Formula; System; Method; Remark; Result
a-InGaZnO4; "O atom (bonded to 2 In, 1 Ga and 1 Zn; 3.91 Å from the defect) at an O vacancy (charge +2; the missing O was bonded to 1 In and 2 Ga; nearest metals Ga at 1.9 Å, Ga at 2.2 Å, In at 2.3 Å, Zn at 2.8 Å and Zn at 2.9 Å)"; DFT (r2SCAN); "such values missed their lab check; a learned potential made the glass"; "oxygen-17 quadrupolar coupling C_Q 4.92 MHz; EFG asymmetry parameter η 0.28"
amorphous Ga-Zn oxide (Ga:Zn = 5:1); "O atom (bonded to 3 Ga; 3.48 Å from the defect) at interstitial H (charge -1; as a hydroxyl; nearest metals Zn at 2.4 Å, Ga at 2.4 Å, Ga at 2.9 Å, Ga at 3.1 Å and Ga at 3.6 Å)"; DFT (r2SCAN); "such values missed their lab check; a learned potential made the glass; metals trap two of the electrons, and in HSE06 such forms are almost never as stable as charge +1; includes a lasting rearrangement of the glass"; "oxygen-17 quadrupolar coupling C_Q 5.24 MHz; EFG asymmetry parameter η 0.09"
a-Ga2O3; O atom (bonded to 3 Ga at 1.91 to 1.95 Å), undefected host, quenched structure no. 3; r2SCAN with semicore states; "such values missed their lab check; a learned potential made the glass; the sign means little, as η is near 1"; oxygen-17 quadrupolar coupling C_Q 4.10 MHz
amorphous In-Ga-O with In:Ga = 1:1; "O atom (bonded to 1 In and 2 Ga; 3.60 Å from the defect) at an O vacancy holding two H (charge +2; as one H on metal and a hydroxyl; the missing O was bonded to 1 In and 2 Ga; nearest metals Ga at 1.6 Å, In at 2.1 Å, Ga at 2.7 Å, Ga at 3.0 Å and In at 3.2 Å)"; DFT (r2SCAN); "such values missed their lab check; a learned potential made the glass"; "oxygen-17 quadrupolar coupling C_Q 5.29 MHz; EFG asymmetry parameter η 0.30"
amorphous In-Zn oxide (In:Zn = 1:1); "O atom (bonded to 2 In and 2 Zn; 3.57 Å from the defect) at interstitial H (charge -1; as a hydroxyl; nearest metals Zn at 2.5 Å, Zn at 2.5 Å, Zn at 2.6 Å, In at 2.6 Å and In at 2.6 Å)"; DFT (r2SCAN); "such values missed their lab check; a learned potential made the glass; metals trap two of the electrons, and in HSE06 such forms are almost never as stable as charge +1"; "oxygen-17 quadrupolar coupling C_Q 3.18 MHz; EFG asymmetry parameter η 0.21"
non-crystalline In–Ga–Zn oxide with [In]:[Ga]:[Zn] = 2:1:1; O atom (bonded to 1 In and 3 Zn at 1.99 to 2.22 Å), undefected host, quenched structure no. 6; r2SCAN with semicore states; "such values missed their lab check; a learned potential made the glass"; oxygen-17 quadrupolar coupling C_Q -1.77 MHz
non-crystalline In–Ga–Zn oxide with [In]:[Ga]:[Zn] = 10:1:1; "O atom (neighbours Ga at 1.90 Å (which has 4 O), In at 2.10 Å (5 O), In at 2.22 Å (5 O), In at 2.32 Å (6 O); 2.71 Å from the defect) at an O vacancy holding one H (charge +1; as H on metal; the missing O was bonded to 3 In; nearest metals In at 2.1 Å, In at 2.3 Å, In at 2.4 Å, In at 2.9 Å and Zn at 3.2 Å)"; HSE06 on r2SCAN geometries; "such values missed their lab check; a learned potential made the glass"; "oxygen-17 quadrupolar coupling C_Q 3.60 MHz; EFG asymmetry parameter η 0.09"
non-crystalline In–Ga–Zn oxide with [In]:[Ga]:[Zn] = 4:2:3; O atom (bonded to 3 In and 1 Zn at 1.91 to 2.25 Å), undefected host, quenched structure no. 1; LAK on r2SCAN geometries; "such values missed their lab check; a learned potential made the glass"; oxygen-17 quadrupolar coupling C_Q -2.38 MHz
non-crystalline In–Ga–Zn oxide with [In]:[Ga]:[Zn] = 3:1:2; "O atom (bonded to 3 In and 1 Zn; to 3 In without the defect; 2.83 Å from the defect) at interstitial H (charge -1; as H on metal; nearest metals Zn at 1.8 Å, In at 1.8 Å, Ga at 2.3 Å, Zn at 2.6 Å and In at 3.5 Å)"; DFT (r2SCAN); "such values missed their lab check; a learned potential made the glass; usually not the lowest form at this charge; the sign means little, as η is near 1"; "oxygen-17 quadrupolar coupling C_Q -3.52 MHz; EFG asymmetry parameter η 0.97"
amorphous In-Ga-Zn oxide (In:Ga:Zn = 3:1:1); "O atom (of a hydroxyl; neighbours In at 2.28 Å (which has 6 O), In at 2.30 Å (6 O), In at 2.31 Å (6 O); H at 0.977 Å; 0.98 Å from the defect) at interstitial H (charge +1; as a hydroxyl; nearest metals In at 2.6 Å, Zn at 2.7 Å, In at 2.7 Å, Ga at 2.7 Å and In at 2.8 Å)"; HSE06 on r2SCAN geometries; "such values missed their lab check; a learned potential made the glass"; "oxygen-17 quadrupolar coupling C_Q -6.23 MHz; EFG asymmetry parameter η 0.25"
a-In2O3; "O atom (bonded to 3 In; 3.88 Å from the defect) at an O vacancy (charge +2; the missing O was bonded to 3 In; nearest metals In at 2.5 Å, In at 2.9 Å, In at 3.2 Å, In at 3.6 Å and In at 3.8 Å)"; LAK on r2SCAN geometries; "such values missed their lab check; a learned potential made the glass; includes a lasting rearrangement of the glass"; oxygen-17 quadrupolar coupling C_Q 3.62 MHz